Computed values

We ran HSE06 on Ge at the Be position in bromellite (beryllium oxide) and found that its nearest-neighbour distance d_NN of Ge (neighbour: O), charge +2 is 1.74 Å, its off-center displacement of Ge (charge state +2) is 0.03 Å, its nearest-neighbour distance d_NN of Ge (neighbour: O), charge 0 is 1.98 Å, its off-center displacement of Ge (charge state 0) is 0.06 Å, its nearest-neighbour distance d_NN of Ge (neighbour: O), charge -1 is 2.01 Å and its off-center displacement of Ge (charge state -1) is 0.29 Å.